First-principles data

At the HSE06 level, SnAl2ZnP4 [I-42m] shows a calculated lowest direct bandgap of 2.28 eV and a calculated band gap including spin-orbit coupling of 1.98 eV.
According to HSE06, Ba2SrO6 [I4/mmm] has a calculated lowest direct bandgap of 3.98 eV and a calculated band gap including spin-orbit coupling of 3.97 eV.
At the HSE06 level, ZnLi2Si2Te2Se4 [P1] shows a calculated lowest direct bandgap of 2.78 eV and a calculated band gap including spin-orbit coupling of 2.37 eV.
At the HSE06 level, BiSiS3 [R-3] shows a calculated lowest direct bandgap of 1.79 eV.